Within HSE06 + one-dimensional multiphonon theory, the point defect Se_O in m-ZrO2 (on the O site with 4 Zr neighbours at a mean 2.21 Å, net spin 0 μB at charge +4 and 1 μB at charge +3, in a metastable form at charge +3) (remark: it has rearranged away from the named sites; one charge is never the lowest (negative U); the carrier changes its orbital on the way; from an extrapolated curve; near or past the s-wave limit, so it only shows fast capture; such values missed their lab check badly, and real capture can be far faster) is found to have a direct multiphonon capture cross-section at 300 K (electron capture at charge +4) of 5.6e-14 cm², a direct multiphonon capture cross-section at 150 K (electron capture at charge +4) of 8.3e-14 cm², a direct multiphonon capture cross-section at 450 K (electron capture at charge +4) of 4.9e-14 cm², a direct multiphonon capture coefficient at 300 K (electron capture at charge +4) of 3.8e-07 cm³/s and an activation energy of the capture cross-section near 300 K (electron capture at charge +4) of -0.01 eV.
The point defect Mo_Al in sapphire (Al2O3) (net spin 1 μB at charge -2 and 0 μB at charge -3) was studied in DD-r2SCAN + one-dimensional multiphonon theory with HSE06 coupling (remark: depends on where the coupling is taken; such values missed their lab check badly, and real capture can be far faster), where its direct multiphonon capture cross-section at 300 K (electron capture at charge -2) equals 5.7e-22 cm².